Simulation summary

| Crystal | Case | Method | Remark | Result |
|---|---|---|---|---|
| amorphous indium gallium zinc oxide with an atomic ratio of In:Ga:Zn = 1:1:4 | Zn atom (bonded to 4 O; 2.42 Å from the defect) at an O vacancy holding two H (charge 0; as two H on metals; the missing O was bonded to 1 In and 3 Zn; nearest metals Zn at 1.9 Å, Zn at 2.1 Å, Zn at 2.3 Å, In at 2.6 Å and Zn at 3.1 Å) | HSE06 on r2SCAN geometries | such values missed their lab check; a learned potential made the glass | ⁶⁷Zn NMR quadrupolar coupling parameter C_Q 23.2 MHz |
| amorphous Ga-Zn oxide (Ga:Zn = 5:1) | Zn atom (bonded to 4 O at 1.92 to 2.08 Å) (the lower in coupling of 2 such), defect-free, quenched sample 2 | r2SCAN with semicore states | such values missed their lab check; a learned potential made the glass | ⁶⁷Zn NMR quadrupolar coupling parameter C_Q -15.1 MHz |
| amorphous In-Ga-Zn oxide (In:Ga:Zn = 3:1:2) | Zn atom (bonded to 5 O; 3.86 Å from the defect) at interstitial H (charge +1; as a hydroxyl; nearest metals Zn at 2.3 Å, Zn at 2.5 Å, Zn at 2.5 Å, In at 2.6 Å and In at 2.7 Å) | HSE06 on r2SCAN geometries | such values missed their lab check; a learned potential made the glass | ⁶⁷Zn NMR quadrupolar coupling parameter C_Q -29.2 MHz |
| amorphous indium gallium zinc oxide with an atomic ratio of In:Ga:Zn = 1:3:2 | Zn atom (bonded to 4 O at 1.92 to 1.99 Å), quenched sample no. 7, free of defects | r2SCAN with semicore states | such values missed their lab check; a learned potential made the glass | ⁶⁷Zn NMR quadrupolar coupling parameter C_Q 9.8 MHz |
| InGaZnO4 (amorphous) | Zn atom (bonded to 4 O; 3.97 Å from the defect) at interstitial H (charge -1; as a hydroxyl; nearest metals Zn at 2.5 Å, Ga at 2.6 Å, Ga at 2.6 Å, Zn at 2.7 Å and In at 3.0 Å) | HSE06 on r2SCAN geometries | such values missed their lab check; a learned potential made the glass; it may ionize in a larger cell; metals trap two of the electrons, and in HSE06 such forms are almost never as stable as charge +1; includes a lasting rearrangement of the glass | ⁶⁷Zn NMR quadrupolar coupling parameter C_Q 19.7 MHz |
| amorphous indium gallium zinc oxide with an atomic ratio of In:Ga:Zn = 5:1:3 | Zn atom (bonded to 4 O; to 5 O without the defect; 2.18 Å from the defect) at an O vacancy holding two H (charge 0; as two H on metals; the missing O was bonded to 2 In and 1 Zn; nearest metals In at 2.1 Å, In at 2.1 Å, Zn at 2.2 Å, In at 3.2 Å and Zn at 3.2 Å) | r²SCAN | such values missed their lab check; a learned potential made the glass | ⁶⁷Zn NMR quadrupolar coupling parameter C_Q -24.9 MHz; electric field gradient asymmetry parameter 0.50 |
| amorphous Ga-Zn oxide (Ga:Zn = 1:1) | Zn atom (bonded to 4 O; 3.10 Å from the defect) at an O vacancy holding one H (charge +1; as H on metal; the missing O was bonded to 2 Ga and 2 Zn; nearest metals Zn at 1.8 Å, Zn at 2.0 Å, Ga at 2.5 Å, Zn at 3.0 Å and Ga at 3.0 Å) | HSE06 on r2SCAN geometries | such values missed their lab check; a learned potential made the glass | ⁶⁷Zn NMR quadrupolar coupling parameter C_Q -23.0 MHz |
| amorphous In-Zn oxide (In:Zn = 1:1) | Zn atom (bonded to 4 O; 3.30 Å from the defect) at interstitial H (charge -1; as H on metal; nearest metals Zn at 1.7 Å, Zn at 1.8 Å, In at 2.2 Å, Zn at 3.3 Å and Zn at 3.3 Å) | r²SCAN | such values missed their lab check; a learned potential made the glass; usually not the lowest form at this charge; includes a lasting rearrangement of the glass | ⁶⁷Zn NMR quadrupolar coupling parameter C_Q 20.7 MHz; electric field gradient asymmetry parameter 0.58 |